| crystal | space group | functional | net magnetic moment [μB/atom] |
|---|---|---|---|
| MgCu2Sn | #225 | DFT (PBE) | 0.0 |